We ran r2SCAN meta-GGA on the (11-20) face of BaAgZn2 (space group R-3m) (6.7 Å slab) and found that its ⟨d_NN⟩ is 2.798 Å, its vertical distance between the film's topmost and bottommost nuclei is 5.006 Å and its shortest interatomic distance d_min is 2.602 Å.
When the (101) face of Mg5Au4Ge (space group P4/mmm) (9.5 Å slab) is calculated with r2SCAN meta-GGA, the ⟨d_NN⟩ is 2.766 Å, the vertical distance between the film's topmost and bottommost nuclei is 9.077 Å and the shortest interatomic distance d_min is 2.712 Å.
We ran HSE06 hybrid DFT on the (010) face of Ba3WO6 (space group C2/m) (12.1 Å slab) and found that its ⟨d_NN⟩ is 2.125 Å, its vertical distance between the film's topmost and bottommost nuclei is 11.41 Å and its shortest interatomic distance d_min is 1.793 Å.
We ran DFT (PBEsol) on a (100) thin film of RuIn3 (approx. thickness 7 Å, Cd instead of the outermost In) and found that its ⟨d_NN⟩ is 2.689 Å, its vertical distance between the top and bottom atoms is 6.041 Å and its nearest-neighbour distance from a substitution site to the rest of the slab is 2.705 Å.
We ran HSE06 hybrid DFT on the (010) face of CaLa2ZrO6 (space group P21/c) (9.0 Å slab) and found that its ⟨d_NN⟩ is 2.145 Å, its vertical distance between the film's topmost and bottommost nuclei is 7.737 Å and its shortest interatomic distance d_min is 1.942 Å.
We ran r2SCAN meta-GGA on the (100) face of Y2Pt2Sn (space group P4/mbm) (7.6 Å slab) and found that its ⟨d_NN⟩ is 2.880 Å, its vertical distance between the film's topmost and bottommost nuclei is 6.027 Å and its shortest interatomic distance d_min is 2.844 Å.
When the (001) face of Ta4InSe4S4 (space group F-43m) (15.6 Å slab) is calculated with r2SCAN meta-GGA, the ⟨d_NN⟩ is 2.459 Å, the vertical distance between the film's topmost and bottommost nuclei is 13.67 Å and the shortest interatomic distance d_min is 2.330 Å.
When a sheet of CoCl3 (space group P-31m) (2 layers) is calculated with r²SCAN+rVV10, the ⟨d_NN⟩ is 2.238 Å, the vertical distance between the top and bottom atoms is 8.301 Å and the mean interlayer spacing ⟨d⟩ is 5.770 Å.
We ran r2SCAN meta-GGA on the (110) face of Rh5CuAl4 (space group P4/mmm) (8.4 Å slab) and found that its ⟨d_NN⟩ is 2.515 Å, its vertical distance between the film's topmost and bottommost nuclei is 6.367 Å and its shortest interatomic distance d_min is 2.454 Å.
When the (100) face of Sc2Co2Si (space group Immm) (5.6 Å slab) is calculated with r2SCAN meta-GGA, the ⟨d_NN⟩ is 2.383 Å, the vertical distance between the film's topmost and bottommost nuclei is 3.767 Å and the shortest interatomic distance d_min is 2.238 Å.
When the (010) face of ZrPdGe (space group P21/m) (5.9 Å slab) is calculated with r2SCAN meta-GGA, the ⟨d_NN⟩ is 2.590 Å, the vertical distance between the film's topmost and bottommost nuclei is 4.380 Å and the shortest interatomic distance d_min is 2.461 Å.
We ran HSE06+D3 on a freestanding sheet of HfP2O6F2 (space group P-3m1) (1-layer-thick film) and found that its ⟨d_NN⟩ is 1.558 Å, its vertical distance between the top and bottom atoms is 6.263 Å and its lattice parameter along the a axis is 5.387 Å.
We ran r2SCAN meta-GGA on the (010) face of SnSi3C (space group Imm2) (5.6 Å slab) and found that its ⟨d_NN⟩ is 2.154 Å, its vertical distance between the film's topmost and bottommost nuclei is 4.751 Å and its shortest interatomic distance d_min is 1.361 Å.
We ran r2SCAN meta-GGA on the (110) face of Y2PdGa (space group Fm-3m) (7.4 Å slab) and found that its ⟨d_NN⟩ is 2.966 Å, its vertical distance between the film's topmost and bottommost nuclei is 5.414 Å and its shortest interatomic distance d_min is 2.783 Å.
When the (100) face of UBN (space group Cmcm) (7.1 Å slab) is calculated with r2SCAN meta-GGA, the ⟨d_NN⟩ is 1.766 Å, the vertical distance between the film's topmost and bottommost nuclei is 5.231 Å and the shortest interatomic distance d_min is 1.501 Å.
We ran r2SCAN meta-GGA on the (010) face of Ta2W4Mo (space group Cm) (9.0 Å slab) and found that its ⟨d_NN⟩ is 2.682 Å, its vertical distance between the film's topmost and bottommost nuclei is 6.835 Å and its shortest interatomic distance d_min is 2.651 Å.
When the (100) surface of YRh2GaSi (space group P4/nmm) (6.1 Å film) is calculated with r2SCAN meta-GGA, the ⟨d_NN⟩ is 2.491 Å, the vertical distance between the film's topmost and bottommost nuclei is 4.208 Å and the shortest interatomic distance d_min is 2.316 Å.
When the (100) face of V8Mo3 (space group C2/m) (10.7 Å slab) is calculated with r2SCAN meta-GGA, the ⟨d_NN⟩ is 2.474 Å, the vertical distance between the film's topmost and bottommost nuclei is 9.861 Å and the shortest interatomic distance d_min is 2.352 Å.
When the (110) face of VMn2Co (space group Fm-3m) (4.0 Å slab) is calculated with r2SCAN meta-GGA (remark: doubtful), the ⟨d_NN⟩ is 2.494 Å, the vertical distance between the film's topmost and bottommost nuclei is 2.396 Å and the shortest interatomic distance d_min is 2.473 Å.
When the (11-20) face of RuNi2Cu2 (space group R-3m) (5.1 Å slab) is calculated with DFT (PBEsol), the ⟨d_NN⟩ is 2.416 Å, the vertical distance between the film's topmost and bottommost nuclei is 3.619 Å and the shortest interatomic distance d_min is 2.398 Å.
When the (110) face of cubic Cs2NaAlF6 (12.1 Å slab) is calculated with HSE06 hybrid DFT, the ⟨d_NN⟩ is 2.093 Å, the vertical distance between the film's topmost and bottommost nuclei is 11.46 Å and the shortest interatomic distance d_min is 1.765 Å.
When the (010) face of CdGa4Bi4S (space group R3m) (6.6 Å slab) is calculated with r2SCAN meta-GGA, the ⟨d_NN⟩ is 2.630 Å, the vertical distance between the film's topmost and bottommost nuclei is 5.077 Å and the shortest interatomic distance d_min is 2.243 Å.
When the (11-20) face of VSnO2 (space group R-3m) (6.1 Å slab) is calculated with r2SCAN meta-GGA (remark: doubtful), the ⟨d_NN⟩ is 1.970 Å, the vertical distance between the film's topmost and bottommost nuclei is 4.957 Å and the shortest interatomic distance d_min is 1.767 Å.
When the (11-20) face of RaSnF6 (space group R-3) (7.6 Å slab) is calculated with DFT (PBEsol), the ⟨d_NN⟩ is 2.075 Å, the vertical distance between the film's topmost and bottommost nuclei is 6.577 Å and the shortest interatomic distance d_min is 1.957 Å.
When the (001) face of RbAuCdS2 (space group Pcca) (10.4 Å slab) is calculated with r2SCAN meta-GGA, the ⟨d_NN⟩ is 2.527 Å, the vertical distance between the film's topmost and bottommost nuclei is 10.65 Å and the shortest interatomic distance d_min is 2.306 Å.
We ran DFT (PBEsol) on the (100) face of Au5Zn2Ga2 (space group C2/m) (13.8 Å slab) and found that its ⟨d_NN⟩ is 2.573 Å, its vertical distance between the film's topmost and bottommost nuclei is 12.07 Å and its shortest interatomic distance d_min is 2.512 Å.
We ran HSE06 hybrid DFT on the (010) face of LaCrS3 (space group Pnma) (3.8 Å slab) and found that its ⟨d_NN⟩ is 2.370 Å, its vertical distance between the film's topmost and bottommost nuclei is 3.385 Å and its shortest interatomic distance d_min is 2.258 Å.
We ran HSE06 hybrid DFT on the (110) face of Cs2GeBr6 (space group Fm-3m) (7.5 Å slab) and found that its ⟨d_NN⟩ is 2.753 Å, its vertical distance between the film's topmost and bottommost nuclei is 7.186 Å and its shortest interatomic distance d_min is 2.450 Å.
When a freestanding sheet of alpha-GaTe (2L) is calculated with r²SCAN+D3(BJ), the ⟨d_NN⟩ is 2.539 Å, the vertical distance between the top and bottom atoms is 13.00 Å and the mean interlayer spacing ⟨d⟩ is 7.619 Å.
We ran r2SCAN meta-GGA on Zr3TiFe4H4 (space group Fmm2) (remark: doubtful) and found that its ⟨d_NN⟩ is 1.916 Å, its lattice parameter along the a axis is 6.384 Å, its unit-cell edge length b is 9.175 Å, its c-axis length is 9.246 Å, its average distance from Ti to its 4 nearest neighbors is 2.261 Å and its average distance from Zr to its 4 nearest neighbors is 2.308 Å.
When the (11-20) surface of RuNi2Cu (space group R3m) (7.7 Å film) is calculated with r2SCAN meta-GGA, the ⟨d_NN⟩ is 2.407 Å, the vertical distance between the film's topmost and bottommost nuclei is 6.402 Å and the shortest interatomic distance d_min is 2.327 Å.
When the (11-20) face of La3Bi2Te (space group P-3m1) (4.6 Å slab) is calculated with r2SCAN meta-GGA, the ⟨d_NN⟩ is 3.138 Å, the vertical distance between the film's topmost and bottommost nuclei is 2.642 Å and the shortest interatomic distance d_min is 3.124 Å.